Computed values

We ran PBEsol on HSE06 geometries on a Mg atom occupying a Ga lattice site (MgGa) in gallium mononitride (charge 0, spin 1/2, about C1 symmetry, nucleus: Ga with 4 N at 1.91 to 1.96 Å, 1.91 Å from the atom with the most spin, mean of 2 alike, the lower in isotropic coupling's size of 2 such) (remark: may not be the lowest state of this charge; the cell is far too small for this state; not a gapped ground state in this method) and found that its quadrupole coupling eQVzz/h of ⁶⁹Ga is -11.1 MHz and its net spin on the atom (in its Voronoi cell) is 0.000 electrons.